Simulation summary

With DFT-LDA, we obtain for Co2NiSn (P4/mmm) (remark: doubtful: it relaxed to a cell whose proportions differ from the given one's by over 8%) a minimum optical phonon frequency ω_min at the Γ point (imaginary modes negative) of 113.9 cm-1. Calculations on CoAu₇ (I4/mmm, tetragonal) with PET-OMat-S (machine-learned potential) (remark: not the ground state) yield a minimum optical phonon frequency ω_min at the Γ point (imaginary modes negative) of 51.88 cm-1. Calculations on Hf₄NbC₄ (I4/m, tetragonal) with PET-MAD-S 1.6 (machine-learned potential) yield a minimum optical phonon frequency ω_min at the Γ point (imaginary modes negative) of 133.2 cm-1. With PET-OMat-S (machine-learned potential), we obtain for PdNb₂O₆ (C2/m, monoclinic) a minimum optical phonon frequency ω_min at the Γ point (imaginary modes negative) of -201.8 cm-1. With GGA-PBEsol, we obtain for CaLa₂SiO₆ (R3̄, rhombohedral) a minimum optical phonon frequency ω_min at the Γ point (imaginary modes negative) of 87.33 cm-1, an average ε_∞ of 4.701, an orientationally averaged refractive index in the long-wavelength limit of 2.168 and a birefringence Δn (n_e − n_o) of -0.061. With PET-MAD-S 1.6 (machine-learned potential), we obtain for AlSiSbN4 (R3) a minimum optical phonon frequency ω_min at the Γ point (imaginary modes negative) of -68.84 cm-1. Calculations on Mn₂Pt₃Au₃ (Pmmm, orthorhombic) with MACE-MPA-0 (machine-learned potential) yield a minimum optical phonon frequency ω_min at the Γ point (imaginary modes negative) of 57.05 cm-1. With r2SCAN meta-GGA, we obtain for cadmium orthogermanate (Cd₂GeO₄) (I4̄2d, tetragonal) a minimum optical phonon frequency ω_min at the Γ point (imaginary modes negative) of 60.60 cm-1. Calculations on W₂SnS₅Te (Cm, monoclinic) with PET-MAD-S 1.6+D3(BJ) (machine-learned potential) (remark: doubtful: it relaxed to a cell whose proportions differ from the given one's by over 8%) yield a minimum optical phonon frequency ω_min at the Γ point (imaginary modes negative) of 57.55 cm-1. With GAM, we obtain for LiNbRuPb (F-43m) a minimum optical phonon frequency ω_min at the Γ point (imaginary modes negative) of 163.7 cm-1 and a birefringence Δn (n_e − n_o) of 0.000. Calculations on CoInAl₂ (Cmcm, orthorhombic) with MACE-MPA-0 (machine-learned potential) (remark: doubtful: it relaxed to a cell whose proportions differ from the given one's by over 8%) yield a minimum optical phonon frequency ω_min at the Γ point (imaginary modes negative) of 79.66 cm-1. Calculations on MoRu₅Si₄ (P4/mmm, tetragonal) with SevenNet-0 (machine-learned potential) yield a minimum optical phonon frequency ω_min at the Γ point (imaginary modes negative) of 46.70 cm-1.